Y2CuZn2 [Immm] by DFT (r2SCAN) → nearest neighbours (Cu–Zn) 2.51 Å, nearest neighbours (Y–Zn) 3.07 Å
Fr2AmO3 [Cmc21, No. 36] by DFT (r2SCAN) → nearest neighbours (Am–O) 2.05 Å, nearest neighbours (Fr–O) 3.09 Å